At the rev-vdW-DF2//PBE0-D3(BJ) level, the gas-phase reaction Nb((CH3)3CN)(N(CH3)2)3 → Nb((CH3)3CN)(CH3NCH2)(N(CH3)2) + HN(CH3)2 (remark: not checked against measurements) shows a ΔH_298K of reaction of 220.4 kJ mol⁻¹.

At the binary-encounter-Bethe (BEB) theory on Hartree-Fock orbitals with an ωB97M-V threshold level, gaseous Ge(OAc)2 (name: bis(acetato)germanium) (remark: not checked against measurements) shows a total electron-impact ionization cross section at 10 eV of 0.0833 Å², a total electron-impact ionization cross section at 12 eV of 0.391 Å², a total electron-impact ionization cross section at 15 eV of 1.25 Å², a total electron-impact ionization cross section at 20 eV of 4.05 Å², a total electron-impact ionization cross section at 30 eV of 9.31 Å² and a total electron-impact ionization cross section at 50 eV of 14.3 Å².

According to HSE06 on r²SCAN+rVV10 geometries, Mg/Zr co-substituted AlN in the layered hexagonal phase, kept flat, with cation-site fractions of 12.5% and 12.5%, respectively (fully relaxed Al₃₆Mg₆Zr₆N₄₈ supercell, one special quasi-random structure) (remark: not checked against measurements) has a valence-band maximum relative to that of the wurtzite phase, aligned at the anions of 0.45 eV and a lowest unoccupied level relative to that of the wurtzite phase, aligned at the anions of 0.05 eV.

At the LAK on r²SCAN geometries level, an O atom (neighbours Ga at 1.85 Å (which has 4 O), Zn at 1.98 Å (4 O), Zn at 2.00 Å (4 O), Zn at 2.29 Å (4 O); 2.15 Å from the defect) at an O vacancy (charge +2; the missing O was bonded to 1 Ga and 2 Zn; nearest metals Zn at 1.9 Å, Zn at 2.0 Å, Ga at 2.2 Å, Zn at 3.3 Å and Ga at 3.5 Å) in underdense amorphous InGaZnO₄ of density 5.24 g/cm³ (remark: such values missed their lab check; a learned potential made the glass) shows a C_Q(¹⁷O) of -3.05 MHz and an asymmetry η_Q of the quadrupole coupling tensor of 0.64.

At the DD-RSH-CAM level, Pt incorporated on the Si sublattice in alpha-quartz silicon dioxide (remark: a further charge may be stable) shows a lowest stable net charge of -4 e.

At the r²SCAN + T-matrix and Boltzmann transport level, Ba on Mg's site in MgO [Fm-3m] (neutral, 1e20 defects/cm³) (remark: this method missed its lab check) shows an average phonon-defect relaxation rate 1/τ at 2 THz, mass mismatch only of 3.5 ns⁻¹, an average phonon-defect relaxation rate 1/τ at 3 THz, mass mismatch only of 61 ns⁻¹, an average phonon-defect relaxation rate 1/τ at 4 THz, mass mismatch only of 460 ns⁻¹, an average phonon-defect relaxation rate 1/τ at 6 THz, mass mismatch only of 60 ns⁻¹, an average phonon-defect relaxation rate 1/τ at 8 THz, mass mismatch only of 28 ns⁻¹ and an average phonon-defect relaxation rate 1/τ at 12 THz, mass mismatch only of 21 ns⁻¹.

At the HSE06 on r²SCAN+rVV10 geometries level, ZnO (wurtzite), Be content 50% of cation sites (zero stress, one Zn₂₄Be₂₄O₄₈ SQS supercell, coherent switching path through the planar layered-hexagonal structure) shows a theoretical energy gap (at the transition state) of 4.31 eV.

According to PBE0-D3(BJ)//ωB97X-D3(BJ), the gas-phase ion-pair formation e⁻ + SiMe2Cl2 → SiMeCl2⁺ + CH3⁻ + e⁻ (remark: not checked against measurements) has an E_th (thermochemical, 0 K) of 11.23 eV.

At the RPBE//rev-vdW-DF2 level, the reaction 4 RhSi(s) + RhCp(CO)2(g) → Rh5Si3(s) + SiO2(s) + 23/4 C(s) + 5/4 CH4(g) (remark: this method missed its lab check, putting depositions too far uphill) shows a ΔE_rxn (electronic) of -5.85 eV, a Δ_rG at 200 °C, p_i = 1 bar for every gas of -5.41 eV, a Δ_rG at 300 °C, p_i = 1 bar for every gas of -5.33 eV and a Δ_rG at 400 °C, p_i = 1 bar for every gas of -5.24 eV.

At the ωB97X-D3(BJ) level, gaseous MoOCl⁻ (triplet, anion of: chlorooxomolybdenum) (remark: a ground state's spin is unsure) shows a Mo Hirshfeld charge of -0.11 e, an O Hirshfeld charge of -0.47 e, a Cl Hirshfeld charge of -0.41 e, a Hirshfeld N_α − N_β for the Mo atom of 2.00, a Hirshfeld N_α − N_β for the O atom of -0.05 and a Hirshfeld N_α − N_β for the Cl atom of 0.04.

At the DFT (r2SCAN) level, Zn replacing Ru at the I_1 fault, (0001) plane, in ruthenium metal [P6₃/mmc] (remark: not checked against measurements; the reference site may not be converged) shows a ΔE_seg (site adjacent to the fault plane, nearest position, negative = segregation favored) of -0.304 eV.

According to HSE06-D3//r²SCAN+rVV10, SiHMe3 adsorbed on fluorinated monoclinic HfO2(-111), with 18.3 F per nm² (non-dissociative adsorption, θ = 0.76 nm⁻²) (remark: not checked against measurements; the surface is metastable, as it has a lower form; a bond of the surface opens) has an adsorbate binding energy E_b (more negative = stronger binding) of -0.98 eV.

According to HSE06//r²SCAN+rVV10, the removal of one surface atom as H2O(g) on HBr-modified wurtzite ZnO(101̄0) (4.5 molecules/nm² adsorbed on the clean surface) (in-plane supercell area: 1.34 nm2) (remark: not checked against measurements; an upper bound) has a lowest-energy removal cost among the sites examined, any ligands taken off the surface of 1.93 eV.

At the ωB97M-V/C-PCM//B3LYP-D4 level, the aqueous cleavage of the Hf-O bond of Hf(OH)3-OHf(OH)3 (a cluster model of HfO2) by OH⁻ (4 further explicit waters, etchant at 1 mol/L, hydrolysis) (remark: this method missed its lab check; the change with temperature is unreliable; the metal has fewer neighbors than in many solids, so may react far more easily than its film; the metal may hold too few waters; ωB97M-V's barriers on metals are below measured ones; forms with a further bridge, which can be much lower, were left out) shows a log10 k (Eyring, per bond, k in s⁻¹, 80 °C, 1 M etchant) of 2.8.

According to r²SCAN+rVV10, an antiparallel bilayer of InSe with its upper layer shifted 5/12 of the cell's long diagonal from AbbA AccA stacking (sites lettered from the bottom, anions in capitals, AbbA BaaB is at 1/3) (remark: not checked against measurements) has an energy relative to AbbA BaaB stacking of 9.97 meV per unit cell and a spacing of the atomic planes bounding the van der Waals gap of 3.221 Å.

At the B3LYP-D4/C-PCM level, the second transition state in the aqueous cleavage of the Si-O bond of SiF3-OPO(OH)2 (a cluster model of phosphosilicate glass) by F⁻ (3 further explicit waters, etchant at 1 mol/L, associative path; at this point: H transfer) shows a Si-O bond distance (bond to the leaving group) of 1.690 Å and an imaginary frequency magnitude of 563 cm^-1.

According to PBE0-D3(BJ)/SMD//B3LYP-D4, the forward reaction of the aqueous equilibrium HCl + [Ga(OH)₃(NH₂)]⁻ ⇌ NH₃ + [GaCl(OH)₃]⁻ (un-ionized molecules at 1 M in pure water, without explicit solvation) (remark: checked against only a few measurements) has a ΔG at 25 °C of -129.9 kJ mol⁻¹.

According to RPBE//rev-vdW-DF2, the reaction AlCpI* → AlI* + (Cp)* on Al/Ir-terminated IrAl(110) (remark: this method puts whole depositions too far uphill) has a reaction energy with each species adsorbed separately of 0.03 eV.

At the BEEF-vdW on rescaled rev-vdW-DF2 geometries level, inward diffusion of O at the Al-terminated θ-CuAl2(001) surface (the most weakly bound atom of an adsorbed layer of 9.6 O atoms/nm² (7 per cell), with the others left on the surface, from its most stable site on the surface to that up to 2.15 Å deep) (remark: not checked against measurements; the layer reconstructs the surface, and other reconstructions may be lower; a whole plane shifted sideways, so it may depend on the slab's size) shows a ZPE-uncorrected overall barrier of 0.69 eV.

According to ωB97M-V//PBE0-D3(BJ), gaseous Ir(EtCp)(chd) (chd: 1,3-cyclohexadiene) has a spin multiplicity of the lowest-energy spin state of 1.

According to LAK on r²SCAN geometries, an O atom (bonded to 3 Ga; 2.27 Å from the defect) at interstitial H (charge -1; as H on metal; nearest metals Ga at 1.6 Å, Ga at 2.3 Å, Ga at 2.6 Å, Ga at 2.7 Å and Ga at 3.1 Å) in non-crystalline Ga₂O₃ (remark: such values missed their lab check; a learned potential made the glass; usually not the lowest form at this charge; includes a lasting rearrangement of the glass) has a C_Q(¹⁷O) of 5.51 MHz.

According to r²SCAN-D4/SMD//B3LYP-D4, the aqueous oxidation of the Si-Si bond of Si(OH)-Si under the dimer of a nine-atom cage cut from Si(100) and capped with H (a cluster model of silicon) by H2O2 (1 M etchant, +3 explicit H2O, multi-step oxidation) (remark: this method missed its lab check) has a Gibbs free energy barrier at 25 °C (largest rise from the reactants or any preceding minimum) of 60.6 kJ mol⁻¹ and a log10 k (Eyring, per bond, k in s⁻¹, 25 °C, 1 M etchant) of 2.2.

According to LC-ωPBE-D3(BJ)/SMD//B3LYP-D4, H₃O⁺-mediated Ge–Si bond hydrolysis in GeH₂(SiH₃)–SiH₃ (SiGe cluster model) in aqueous solution (1 M etchant, +3 explicit H2O, direct reaction, no adduct formed) (remark: this method missed its lab check; the change with temperature is unreliable; ωB97M-V's barriers for Ge and SiGe are far above those from measured etch rates) has a log10 k (Eyring, per bond, k in s⁻¹, 80 °C, 1 M etchant) of -19.8 and a log10 k (Eyring, per bond, k in s⁻¹, 160 °C, 1 M etchant) of -15.4.

At the HSE06 on r²SCAN+rVV10 geometries level, polar orthorhombic (Pca21) ZrO2 ((111) film at -2% biaxial strain, uniform polarization reversal with the polar and spacer layers swapping roles) shows a theoretical energy gap (at the transition state) of 5.77 eV.

According to RPBE//r²SCAN+rVV10, the etch step (*Ge)SiCl3 + *Ge-Cl → *Ge-*Ge + SiCl4(g), where the two that stay were already bonded before the step (SiCl4 leaving, with a neighbour's Cl; once the site has reacted with 2 HCl) on Cl/Si₀.₅Ge₀.₅(100)-(2×1) at a coverage of one Cl on each dimer atom (surface Si with pre-reaction bonds to Cl of 2.03, 2.03 and 2.04 Å and to Ge of 2.43 Å, of which the 2.43 Å one breaks, lateral cell area 1.22 nm²) (remark: r2SCAN+rVV10 missed its lab check on barriers; includes the strain of a crowded layer; may include the relief of strain in an etched pit; one random arrangement of the alloy) has a reverse barrier from the adsorbed products of 1.38 eV.

At the CCSD(T)//ωB97X-D3(BJ) level, the gas-phase ion-pair formation e⁻ + ZrCl2(NMe2) → ZrCl(NMe2)⁺ + Cl⁻ + e⁻ (remark: not checked against measurements) shows an E_th (thermochemical, 0 K) of 8.12 eV.

According to r²SCAN+rVV10, the etch step (*N)SiF3 + COF2(g) → *N(COF) + SiF4(g) (COF2 breaking the last Si-N back bond; once the site has reacted with 2 HF) on a-Si₃N₄ slab carrying 4.3 F and 4.3 NH per nm² of surface (surface Si with pre-reaction bonds to F of 1.57, 1.58 and 1.58 Å and to N of 1.67 Å, of which the 1.67 Å one breaks, lateral cell area 1.16 nm²) (remark: not checked against measurements; one patch of a glass that a learned potential made; one site of one small amorphous model; the surface is metastable, as it has a lower form) has a binding energy of the reactant to the surface (negative if bound) of -0.47 eV and an energy of the separated products relative to the separated reactants for the best site found of -1.00 eV.

According to HSE06 on r²SCAN geometries, Fd-3m Ge with [Al_Ge] = 1.4×10²¹ cm⁻³ (3.12% of lattice sites) (non-SOC calculation, ordered array of neutral impurities, host at its undoped r2SCAN lattice constants, conduction band edge defined at L) (remark: not checked against measurements) has a height of the valence-band maximum (VBM) above the Fermi energy of 0.471 eV and a distance of the Fermi level below the bottom of the conduction band of 1.186 eV.

According to harmonic transition-state theory on optB88-vdW//rev-vdW-DF2, the reaction NH* + O* → OH* + N* on Al-terminated RuAl(100) (remark: the same calculation in rev-vdW-DF2 missed its lab check on barriers; a lower minimum lies just before the saddle) has a log₁₀(k_1/s⁻¹), forward step, per site with θ = 1 for each adsorbed reactant, T = 200 °C of 5.8, a log₁₀(k_1/s⁻¹), forward step, per site with θ = 1 for each adsorbed reactant, T = 300 °C of 7.0 and a log₁₀(k_1/s⁻¹), forward step, per site with θ = 1 for each adsorbed reactant, T = 400 °C of 7.8.

At the detailed balance with unit sticking on RPBE//rev-vdW-DF2 level, adsorbed CH₃NCH₂ on Si-terminated tetragonal MoSi₂(112) (remark: the same calculation in rev-vdW-DF2 missed its lab check on binding energies) shows a log10(k_des/s⁻¹) at 200 °C of 9.7, a log10(k_des/s⁻¹) at 300 °C of 11.1 and a log10(k_des/s⁻¹) at 400 °C of 12.0.

At the DFT (r2SCAN) level, F interstitial in an amorphous In-Ga mixed oxide (In:Ga = 3:1 by moles of metal) (q = -1, In–F–In bridging fluoride, bond lengths 2.20 and 2.25 Å) (remark: a learned potential made the glass) shows a highest defect-mode frequency in the harmonic, fixed-host approximation of 339 cm^-1 and a net atomic charge of that F from Bader analysis of -0.80 e.

According to hybrid DFT (HSE06), Fe incorporated on the W sublattice in 2H-tungsten diselenide (remark: a further charge may be stable; this method missed its lab check) has a most positive thermodynamically stable charge state of 0.00 e and a lowest stable net charge of -2 e.